First-principles data

When the reaction GaCH3* → Ga* + CH3* (decomposition of an adsorbed fragment; the group's CH3 moves to a surface Si atom that is two bonds from its site) bridging the two atoms of one dimer (Si and Si) on otherwise uncovered silicon (001) surface with 2×1 periodicity (slab model with a 2.36 nm² lateral cell) is calculated with transition-state theory on RPBE//r²SCAN+rVV10 (remark: r2SCAN+rVV10 missed its lab check on barriers; the surface rearranged as it relaxed), the log10 of the rate constant of crossing the barrier in s⁻¹ (from the start of the path, 400 °C) is 6.0, the log10 of the rate constant of crossing the barrier in s⁻¹ (from the start of the path, 600 °C) is 7.5, the log10 of the rate constant of crossing the barrier in s⁻¹ (from the start of the path, 800 °C) is 8.4 and the log10 of the rate constant of crossing the barrier in s⁻¹ (from the start of the path, 1000 °C) is 9.1.
We ran transition-state theory on rev-vdW-DF2//r²SCAN+rVV10 on the reaction O-Hf(OEt)3* → O-Hf(OH)(OEt)2* + CH2=CH2 (alkene elimination; following O-H* + Hf(OEt)4 → O-Hf(OEt)3* + EtOH; the grafted Hf is bonded to one O and one OH of the surface) on α-cristobalite SiO2(101) with 4.9 single silanols per nm² (1.63 nm² cell) (remark: not checked against measurements) and found that its log10 of the rate constant of crossing the barrier in s⁻¹ (from an intermediate, 100 °C) is -12.4, its log10 of the rate constant of crossing the barrier in s⁻¹ (from an intermediate, 200 °C) is -7.0, its log10 of the rate constant of crossing the barrier in s⁻¹ (from an intermediate, 300 °C) is -3.5 and its log10 of the rate constant of crossing the barrier in s⁻¹ (from an intermediate, 400 °C) is -1.0.